First-principles data

According to LDA, the neutral Mg vacancy in Ca5MgGa2 (Fmmm) (32-site supercell) has a mean density of states in a window of roughly ±0.4 eV centred on E_F of 0.933 states/eV per atom.
At the PBEsol level, PdCo2NiGe2 (P3m1) shows a cell volume per atom of 12.0 Å3/atom.
According to LDA, the neutral Bi vacancy in Ba5Sn2Bi (I4/mcm) (32-atom simulation cell, with respect to the elemental phases) (remark: doubtful: it includes the strain energy of another functional's geometry) has a formation enthalpy of 4.15 eV.
According to PBEsol, NpS (Fm-3m) has a net spin moment of 1.92 μ_B/atom.
According to r2SCAN, Ba6NiAu (P-31c) has a mean density of states in a window of roughly ±0.4 eV centred on E_F of 0.910 states/eV per atom.
At the HSE06 level, LaVN2 (P3_121) (remark: doubtful: it includes the strain energy of another functional's geometry) shows a formation enthalpy of -1.26 eV atom⁻¹.
At the r2SCAN level, Pt3GeBi5(10-10) surface (P31m) (film 5.7 angstroms in thickness) shows a surface energy of 0.67 J/m².
According to r2SCAN+D3(BJ), AlGa2Se3 (P-1) has a cell volume per atom of 24.7 Å3/atom.
At the optB86b-vdW level, TaW3(010) surface (Immm) (film 4.5 angstroms in thickness) shows a mean density of states in a window of roughly ±0.2 eV centred on E_F of 1.222 states/eV per atom.
At the r2SCAN level, Sc on the Ti site (site 2 of 2) in BaTiO3 (C222_1) (sublattice concentration 1/6) (remark: doubtful) shows a calculated largest spacing between adjacent energy levels near the Fermi level of 1.890 eV and a calculated energy of the lowest unoccupied state relative to the highest occupied state of 0.270 eV. When BaTiO3 (perovskite) is measured, the band gap is 3.2 eV (approximate, undoped).
According to HISS, the (11-20) surface of ScZnIn (P63mc) (4.5 Å film) has a calculated VBM–CBM gap of 0.00 eV.
At the r2SCAN level, a neutral Cd vacancy (site 3 of 3) in Cd3B2O6 (P-1) (44-atom cell) shows a mean outward relaxation of the nearest neighbours around the defect of 0.225 Å and a largest host-atom relaxation distance of 0.478 Å.